SOGGA11-X gives Al₃Ga₃P₄Sb₂ [No. 8] a computed maximum gap around the Fermi energy of 3.006 eV and a computed highest occupied to lowest unoccupied eigenvalue gap of 3.006 eV.

r2SCAN gives GaAl₃Mg₂S₄Se₄ [No. 1] (remark: doubtful) a harmonic average of the effective mass of holes over crystal directions of 1.414 m_e.

r2SCAN predicts that an AlCoTi₂(112̄0) slab [No. 160] (4.3 Å film) has a computed VBM–CBM gap of 0.00 eV.

PBEsol gives Rh₃Ru [No. 139] a stiffness matrix element C13 of 215.1 GPa, a stiffness matrix element C33 of 500.3 GPa, a stiffness matrix element C44 of 231.9 GPa, a Poisson's ratio (Voigt–Reuss–Hill average) of 0.245, an isotropic aggregate VP of 6.679 km/s and a vt (polycrystal) of 3.881 km/s.

r²SCAN+D3(BJ)-ATM gives Al₉Sc₂Mg [No. 123] a N(E) within ~0.4 eV of EF of 0.346 states/eV per atom.

r2SCAN gives an atomically thin sheet of In₄Te₃S (remark: doubtful) an ionization energy of 5.89 eV.

r²SCAN+rVV10 gives Mo3Ru2Ni [P-6m2] a N(E) within ~0.2 eV of EF of 0.802 states/eV per atom.

LDA predicts that a CuPtFe(110) slab [No. 44] (8.6 Å film) has a N(E) within ~0.2 eV of EF of 0.709 states/eV per atom, a DOS spin polarization near EF of -52.33 % and a largest local magnetic moment (spin contribution) of 2.886 μB.